Computed values

1. α-cristobalite SiO2(101) with 4.9 single silanols per nm², etch step (*O)SiF2(CH3) + H2O(g) → *OH + SiF2(CH3)(OH)(g) (H2O breaking the last Si-O back bond), 1.63 nm² cell: transition-state theory on HSE06-D3(BJ)//r²SCAN+rVV10 (remark: r2SCAN+rVV10 missed its lab check on barriers) log base 10 of the number of barrier crossings per second per open site from the gas at 25 °C and 1 Torr -14.4, log base 10 of the number of barrier crossings per second per open site from the gas at 250 °C and 1 Torr -7.6, log base 10 of the number of barrier crossings per second per open site from the gas at 600 °C and 1 Torr -3.9, common logarithm of the rate coefficient in s⁻¹ for crossing the barrier from the adsorbed state at 25 °C -14.0, common logarithm of the rate coefficient in s⁻¹ for crossing the barrier from the adsorbed state at 250 °C -3.0, common logarithm of the rate coefficient in s⁻¹ for crossing the barrier from the adsorbed state at 600 °C 2.8